Simulation summary

RbSrBr₃ (Pnma) / r²SCAN+rVV10 / volume: 37.5 Å³ per atom
CaAcTeI3 (P21/m) / r²SCAN+rVV10 / volume: 38.8 Å³ per atom